Within r2SCAN+rVV10 on rescaled PBEsol geometries, the step along [1-12] on the (110) surface of Rh (space group Fm-3m) (unreconstructed, one layer high) (remark: this method missed its lab check; not converged with the slab's thickness or the k-mesh; run without spin, though a magnetic state lies lower; sensitive to numerical error, as the lowest step costs so little) is found to have a step line energy normalised by that of a step running along [1-10] of 12.15.